Computed values

At the PET-OMat-S (machine-learned potential) level, Ba2Sr2Ti2Te3Se5 [P1, no. 1] (remark: doubtful: the cell and its end members may not have kept one structure) shows an alloy formation enthalpy from the P21/m parent compounds BaSrTiSe4 and BaSrTiTe4 of 10.88 meV/atom.